Calculated properties

Formula  Space group  Case  Method  Shortest F-Rh distance [Å]  Distance of F from the nearest ideal Rh site [Å]
Rh  Fm-3m  interstitial F, most stable site, F next to 4 Rh  DFT (r2SCAN)  1.99  1.65